Calculated properties

Crystal, Space group, Case, Method, Work function φ [eV]
NiCu2Al (11-20) surface, R3m, 3.9 Å film, PBEsol, 4.5
ZrCu3, P63/mmc, "(0001) surface, 8.4 Å film", optB88-vdW, 4.0